Computed values

InPdCa2 (space group Fm-3m) by DFT-r2SCAN => net moment 0.00 μB/atom
AlSiP (space group Imm2) by DFT-HSE06 (remark: without LO-TO splitting) => top optical phonon 504 cm-1
BiTeI (bismuth telluroiodide) (space group F-43m) by r2SCAN+rVV10 => density 6.44 g/cm³, energy above competing phases 19 meV/atom, cohesive energy 2.56 eV/atom; vs lab value: BiTeI (P3m1): density = 6.91 g/cm³ (experimental density)
YBa2PO6 (space group Fm-3m) by r2SCAN+rVV10 => lowest optical vibration at Γ 137 cm⁻¹, highest vibration at Γ, with the longitudinal shift 769 cm⁻¹
CoThGe3 (space group I4mm) by DFT-r2SCAN => resistivity at 300 K of a square wire 8 nm wide in r2SCAN 31.5 μΩ cm
Ba2KClF4 (space group P4/mmm) by DFT-r2SCAN => energy of formation -3.53 eV/atom
FrLaO2 (space group R-3m) by DFT-HSE06 => volume 21.8 Å³/atom
CuNbCl6 (space group R3) by r2SCAN+D4 => energy above competing phases 6 meV/atom
SrTiP2O8 (space group C2/c) by r2SCAN with independent particles and HSE06's gap, at long wavelengths => long-wave birefringence by independent particles 0.066, long-wave refractive index by independent particles 1.78
ZnBaSb2 (space group P21/m) by r2SCAN+rVV10 => volume 30.0 Å³/atom
Cs2B4O7 (space group P-1) by r2SCAN+rVV10 => density 3.65 g/cm³, energy above competing phases 29 meV/atom, cohesive energy 6.16 eV/atom
demicheleite-(Cl) (BiSCl) (space group Pnma) by r2SCAN+rVV10 => net moment 0.00 μB/atom